DFT results

PBEsol on HSE06 geometries gives a Cl–N defect pair (Cl(C)–N(C)) in 4H-SiC (4H polytype, charge +1, spin 1/2, on the hexagonal site of C and the hexagonal site of C, about C1 symmetry, nucleus: Si with 4 C at 1.88 to 1.90 Å and 1 Si at 2.64 Å, 2.64 Å from the atom with the most spin) (remark: the isotropic part lacks core polarization) a ²⁹Si Fermi contact term of -24.3 MHz and a ²⁹Si dipolar hyperfine coupling T (A∥ = a_iso + 2T) of -1.47 MHz.